Computed values

HSE12s+SOC run on Hg2TeSe (space group Pmn21) (remark: doubtful: it includes the strain energy of another functional's geometry) finished: mixing energy relative to HgSe and HgTe in the Pnma structure = 11.10 meV atom⁻¹